First-principles data

H3PO4-assisted aqueous Si–N bond hydrolysis at Si(NH2)2-NH in the cyclic silicon nitride cluster model Si(NH2)2NH(SiH2NH), explicit solvation by 3 further H2O, 1 mol dm⁻³ etchant, by an associative mechanism by ωB97M-V/C-PCM//B3LYP-D4 (remark: this method missed its lab check) → ΔGRC relative to isolated reactants (T = 25 °C) 20.8 kJ mol⁻¹, first transition-state free energy referenced to the reactants at infinite separation (silicon–oxygen bond formation, 25 °C) 24.1 kJ mol⁻¹, Gibbs free energy at 25 °C of adduct intermediate Int1 referenced to the infinitely separated reactants -27.8 kJ mol⁻¹, Gibbs free energy change from the isolated reactants to the second transition state (involving 2 H transfers) at 25 °C -15.1 kJ mol⁻¹, G(INT2, adduct) − G(separated reactants) at 25 °C -72.7 kJ mol⁻¹, Gibbs free energy change at 25 °C from the separated reactants to the third transition state (2 H transfers) -30.4 kJ mol⁻¹
pristine CoSi2(111) terminated by a complete Si–Co–Si triple layer, O atom (bonded to C, and to Si of the surface) of intact adsorbed COS, at a coverage of 0.91/nm² by RPBE ΔSCF on r²SCAN+rVV10 geometries (remark: its lab check passed, but had no case like this; at best metastable, as a reacted form is lower) → O 1s core-level binding energy relative to EF (calibrated against one experimental peak) 531.58 eV
Pd substituted at the W position in non-crystalline WN, site average by RPBE on r²SCAN geometries (remark: not checked against measurements; a learned potential made the glass; some hops differ from the host atom's; sites were chosen for an easy hop of the host's atom) → solute–vacancy binding energy for an adjacent W vacancy (positive = attraction) -0.20 eV
P4mm PbTiO3(001) ferroelectric capacitor with RuO2-terminated SrRuO3(001) top and bottom electrodes in short circuit, 17 cation planes thick, ending in PbO, cubic perovskite SrRuO3 strained to fit the film, abrupt single-domain model, with Ba in place of all the outermost cations at its top interface, polarized away from the top interface by RPBE on r²SCAN+rVV10 geometries (remark: not checked against measurements; sensitive to spin; a band edge is near the Fermi level in r2SCAN+rVV10, so carriers may spill into the film) → Ez in the film (+z along the out-of-plane polarization) -4.1 MV/cm
amorphous Ga2O3 (a-Ga2O3), O atom (bonded to 3 Ga; 2.84 Å from the defect) at interstitial H (charge -1; as H on metal; nearest metals Ga at 1.6 Å, Ga at 2.1 Å, Ga at 2.8 Å, Ga at 2.8 Å and Ga at 3.5 Å) by DFT-r2SCAN (remark: not checked against measurements; a learned potential made the glass; usually not the lowest form at this charge; without the cell's charged background, about 0.2 eV higher per unit of positive charge; with the core hole its sign may differ) → O 1s binding energy shift in the initial-state approximation, relative to the O mean in the pristine film -0.48 eV, initial-state ΔBE(O 1s) vs. the same atom without the defect -0.07 eV
uncovered monoclinic HfO2 (-111), reaction Hf(CH3COO)3* + CH3COOH(g) → Hf(CH3COO)4* + H* (on O) at a top Hf atom (originally bonded to 6 O), 1.31 nm² surface cell by RPBE//r²SCAN+rVV10 (remark: not checked against measurements; a state may be metastable; crowded by its periodic images; the last uptake includes an O atom's return to its site) → ligand-uptake reaction energy -0.59 eV
the gas-phase addition CrO2Cl2 + H2O → CrO(OH)2Cl2 by transition-state theory with Eckart tunneling on PW6B95-D3(BJ)//ωB97X-D3(BJ) (remark: not checked against measurements; may be far slower at low pressure) → log10 k at 100 °C (high-pressure limit, k in cm³ molecule⁻¹ s⁻¹) -32.2, log10 k at 200 °C (high-pressure limit, k in cm³ molecule⁻¹ s⁻¹) -28.4, log10 k at 300 °C (high-pressure limit, k in cm³ molecule⁻¹ s⁻¹) -25.8, log10 k at 400 °C (high-pressure limit, k in cm³ molecule⁻¹ s⁻¹) -24.0
Ge-doped monoclinic Hf0.5Zr0.5O2 (P21/c) with 6.25% of cation sites substituted, fully relaxed, single Hf15Zr15Ge2O64 SQS by r²SCAN+rVV10 → direction-averaged clamped-strain static permittivity 18.6, lowest principal static dielectric constant at constant strain 15.6, middle principal static relative permittivity at fixed strain 19.1, maximum principal value of the clamped static dielectric tensor (constant strain) 21.1
quartz (O2Si) [P3_221], O-site vacancy next to substitutional Zr on the Si site, charge -1, spin 1/2, about C1 symmetry, nucleus: Zr with 3 O at 1.98 to 2.01 Å, part of the defect and with the most spin by r²SCAN on HSE06 geometries (remark: hardly checked against measurements for such a metal; the orbital term is left out, and may be large; the isotropic part lacks core polarization; in a test radical the isotropic part was over 25% off the all-electron value) → axial hyperfine parameter b of ⁹¹Zr (defined by A∥ = a + 2b) 19.7 MHz
aqueous cleavage of the Si-N bond of Si(OH)2-NH in the ring Si(OH)2NH(SiH2NH) (a cluster model of silicon nitride) by HF with H3O⁺, associative mechanism, 3 additional explicit waters, preformed etchant complex at 1 mol/L by PBE0-D3(BJ)/SMD//B3LYP-D4 (remark: this method missed its lab check; in ωB97M-V/SMD it lies below a neighboring minimum, so is no barrier from that side) → free energy of activation from the separated reactants to the first transition state at 25 °C (Si–F bond formation with 2 hydrogen transfers) -4.5 kJ mol⁻¹
near-interfacial H_i defect in an a-SiO2/a-InGaZnO4 stack, within amorphous InGaZnO4, 1.9 Å off interface 2, attached to 1 O in charge state q = +1, to 1 Zn in charge state q = -1 by DFT-HSE06 (remark: one site in one model; a metastable level; the glass itself may hold the carrier; the H stays a proton, with its electrons on the stack's own atoms; this method missed its lab check) → thermodynamic transition level ε(0/-1) relative to the valence band maximum of amorphous InGaZnO4 2.62 eV, energy from the 0/-1 transition level up to the amorphous InGaZnO4 CBM 0.00 eV, thermodynamic transition level ε(0/-1) relative to the valence band maximum of amorphous SiO2 3.79 eV, energy from the 0/-1 transition level up to the amorphous SiO2 CBM 3.69 eV
low-density a-InGaZnO4 model with ρ = 4.75 g·cm⁻³, O atom (bonded to 2 Ga and 1 Zn; 3.48 Å from the defect) at interstitial H (charge -1; as a hydroxyl; nearest metals Zn at 2.3 Å, In at 2.6 Å, In at 2.7 Å, In at 2.8 Å and Ga at 2.9 Å) by LAK on r²SCAN geometries (remark: such values missed their lab check; a learned potential made the glass; metals trap two of the electrons, and in HSE06 such forms are almost never as stable as charge +1; includes a lasting rearrangement of the glass; the sign means little, as η is near 1) → ¹⁷O QCC (C_Q) -4.81 MHz
clean w-ZnO(10-10), ligand transfer O* + PCl3 → O-PCl2* + Cl*, which hands Cl to a top Zn atom (originally bonded to 3 O), 1.34 nm² surface cell by r²SCAN+rVV10 → length of the newly formed Cl-Zn bond in the product 2.29 Å, length of the newly formed P-O bond in the product 1.56 Å
alpha-Al2O3, substitutional Fe on the Al site, charge -1, spin 2, about C1 symmetry, nucleus: O with 3 Al at 1.80 to 1.92 Å and 1 Fe at 2.00 Å, 2.0 Å from the atom with the most spin by DFT-HSE06 → ¹⁷O principal hyperfine coupling constant (smallest in magnitude) -6.28 MHz, principal component of A(¹⁷O) with the second-largest magnitude -8.26 MHz, principal component of A(¹⁷O) with the largest absolute value -13.2 MHz, core spin-polarisation contribution to A_iso(¹⁷O) 1.31 MHz
the reaction Ru(C2H5)Cl(CO)3* → Ru(C2H4)Cl(CO)3* + H* on Ru(0001) by harmonic transition-state theory on rev-vdW-DF2 (remark: this method missed its lab check on barriers; a ligand is bound by another atom than usual; further bonds break past the saddle) → log10 kf(200 °C) in s⁻¹ 3.2, log10 kf(300 °C) in s⁻¹ 4.8, log10 kf(400 °C) in s⁻¹ 6.0, log10 kb (s⁻¹ per site, unit coverages) at 300 °C -0.7
amorphous Y2O3 on amorphous SiO2, mean line of the regular O atoms inside the amorphous SiO2 in a stack by HSE06 ΔSCF (remark: one small model of the interface; includes this model's interface dipole) → O 1s core level to amorphous Y2O3 VBM energy separation (calibrated to one measured peak) 530.32 eV
I2* on the Si-terminated hexagonal MoSi2(10-11) surface by rev-vdW-DF2 (remark: some starts fell apart, so it may be short-lived) → ΔZPE_ads 0.01 eV, Bader net charge Q_ads -0.35 e, ΔΦ upon adsorption (1 adsorbate per 1.07 nm²) 0.74 eV, ω_max of the adsorbate (harmonic) 125 1/cm
amorphous In-Ga-Zn oxide (In:Ga:Zn = 1:3:2), Zn atom (bonded to 4 O; 3.15 Å from the defect) at interstitial H (charge +1; as a hydroxyl; nearest metals Ga at 2.3 Å, Zn at 2.7 Å, In at 2.7 Å, Ga at 2.9 Å and In at 2.9 Å) by HSE06 on r²SCAN geometries (remark: such values missed their lab check; a learned potential made the glass) → ⁶⁷Zn C_Q -21.0 MHz
gas-phase dissociation Sc(SiMe3)Cl2 → Sc(SiMe3)Cl + Cl by r²SCAN-D4//ωB97X-D3(BJ) (remark: not checked against measurements) → bond dissociation energy D_0 5.29 eV
CH3N* on mixed Ru/Si-terminated RuSi(110) (CsCl structure) by rev-vdW-DF2 → shortest N-Si distance (adsorbate N, surface Si) 1.76 Å, shortest N-Ru distance (adsorbate N, surface Ru) 2.11 Å, intra-adsorbate C–H bond length 1.10 Å, intra-adsorbate C–N bond length 1.46 Å
4H-CSi, interstitial H atom next to the C self-interstitial, 4H polytype, charge -1, on the C site with 4 Si at 1.88 to 1.90 Å, atom: C with 1 C at 1.47 Å and 3 Si at 1.76 to 1.94 Å, bonded to the defect's own C by r²SCAN ΔSCF (remark: such values missed their lab check) → C 1s core-level shift relative to the same site in the perfect crystal -1.48 eV, C 1s core-level shift with respect to the site-averaged pristine bulk value -1.50 eV, C 1s initial-state CLS vs. the equivalent site in defect-free bulk -1.40 eV, final-state relaxation contribution to the C 1s BE shift from the perfect-lattice value at the same site -0.08 eV
gas-phase abstraction Mo(N(CH3)2)4 + H → Mo(CH3NCH2)(N(CH3)2)3 + H2 by PW6B95-D3(BJ)//ωB97X-D3(BJ) (remark: the same calculation in ωB97M-V missed its lab check on transition metals' reaction enthalpies) → ΔH of reaction at 298 K -143.4 kJ mol⁻¹
Ge [Fd-3m], Hf_Ge at the 30° Shockley partial, Burgers vector 1/6⟨112⟩, line along ⟨110⟩, glide plane (111), core structure: glide set, with its core atoms paired along the line, one defect per 16.1 Å of line by dielectric-dependent r²SCAN hybrid on r²SCAN geometries (remark: the same calculation in r2SCAN missed its lab check in Si; an electronic state is unsure) → binding energy to the dislocation in charge state 0 (positive = attractive) 1.02 eV
Sn + Hg system (two neutral atoms in free space), lowest-energy state found, classical scattering from the repulsive branch, as a function of c.m. collision energy by scalar-relativistic r²SCAN (remark: not checked against measurements) → transport cross-section σtr at E = 100 eV 5.85 Å², transport cross-section σtr at E = 300 eV 3.88 Å², transport cross-section σtr at E = 1000 eV 2.23 Å², transport cross-section σtr at E = 3000 eV 1.25 Å²
rutile-phase TiO2, single-domain (111) film, -0.5% epitaxial strain, C2/m phase, parent rutile axes a ≤ b, T = 0 K, fixed strain by DFT (LDA) (remark: the same calculation in r2SCAN+rVV10 missed its lab check; functionals disagree over twofold along one direction; undoped rutile TiO2 comes out much too soft) → directionally averaged static relative permittivity εr 211, out-of-plane ε(0) 268, static εr (E ∥ a) 176, εb(0) 176, static permittivity εc 281
antiparallel BL HfSe2 in the AbC AcB → AbC BaC sliding transition, compressive normal stress of 4 GPa across the layers, letters run bottom to top, capital letters denote anions by HSE06-D3(BJ) on r²SCAN+rVV10 geometries (remark: not checked against measurements) → change in electrostatic potential difference across the slab (vacuum above minus vacuum below) -148.5 mV, 2D ferroelectric polarization (half the magnitude of the out-of-plane dipole change per area on switching) 0.657 pC/m
wurtzite AlN [P6_3mc], interstitial H atom next to an interstitial H atom, charge 0, C3v symmetry, atom: the other of the defect's two H, with 1 H and 3 Al as neighbours by DFT-r2SCAN → largest principal self-force constant with all other atoms frozen 34.8 eV/Å², middle eigenvalue of the on-site force-constant matrix with all other atoms held fixed 5.84 eV/Å², smallest eigenvalue of the on-site force-constant matrix with all other atoms held fixed 5.80 eV/Å², EZP(H) − EZP(D) in the harmonic approximation 90 meV
cubic In2O3, substitutional Rh on the In site, S6 site of the In sublattice, no net charge, 1x10^20 defects per cm^3 by HSE06 (partly with r²SCAN force constants) + T-matrix and Boltzmann transport (remark: the same calculation in r2SCAN missed its lab check) → average mass-only phonon-defect scattering rate at 0.5 THz 0.00016 ns⁻¹, average mass-only phonon-defect scattering rate at 1 THz 0.0025 ns⁻¹, average mass-only phonon-defect scattering rate at 1.5 THz 0.014 ns⁻¹, average mass-only phonon-defect scattering rate at 2 THz 0.053 ns⁻¹, average mass-only phonon-defect scattering rate at 3 THz 0.82 ns⁻¹, average mass-only phonon-defect scattering rate at 4 THz 1.2 ns⁻¹
monoclinic HfO2 [P21/c], Mg on Hf's site next to a vacancy of O, charge +1, spin 1/2, on the O site with 3 Hf at a mean 2.08 Å, about C1 symmetry, nucleus: O with 3 Hf at 2.04 to 2.17 Å, 2.58 Å from the atom with the most spin by r²SCAN on HSE06 geometries (remark: this charge is never the stable one; in a test radical the isotropic part was over 25% off the all-electron value) → ¹⁷O Fermi contact term -20.6 MHz, b(¹⁷O) in A∥ = a + 2b -15.2 MHz
rutile TiO2 with 4 Al for Ti and 2 O vacancies in 8 formula units, lowest arrangement found, stress-free, space group P1, the ideal rutile cell's axes a ≤ b, single domain at 0 K and fixed strain by r²SCAN+rVV10 with PBEsol's Born charges and ε∞ (remark: this method missed its lab check; the rutile cell is probably only metastable; undoped rutile TiO2 comes out much too soft) → lowest principal static dielectric constant 17.7, intermediate principal static relative permittivity 20.5, max. principal static k-value 31.6
bare RuAl(110) surface, surface Ru atom (bonded to 6 Al and 4 Ru, and to Ta and Cl of the adsorbate; 0.1 Å above the adsorbate-free surface's top heavy atom; one of 2 alike) beside reacted TaCl5 (split into Cl4Ta (on Al and Ru) and Cl (on Al and Ru)), at a coverage of 1.00/nm² by r²SCAN on r²SCAN+rVV10 geometries (remark: other products may be lower) → ground-state Bader charge of Ru -1.63 e, net Bader charge of the core-ionized ruthenium atom, core-hole charge included -1.49 e, range (max − min) of Ru 3d5/2 shifts over like atoms in the initial-state approximation 0.06 eV
ferroelectric LiNbO3 [R3c], Cr on Li's site by DD-RSH-CAM (remark: a further charge may be stable; this method missed its lab check) → maximum stable charge state, q_max 4 e, lowest stable net charge 0.00 e